Q: What does r²SCAN+rVV10 on rescaled PBEsol geometries give for the step along [1-12] on the (110) surface of Ir (Fm-3m) (unreconstructed, one layer high, from the vicinal (11 9 -1) surface with terraces 11.1 Å wide) (remark: rough, as it depends on the slab's thickness; such dipoles came out smaller than the few measured ones)?
A: The step dipole moment per repeat unit (positive when it reduces the work function) is -0.030 D.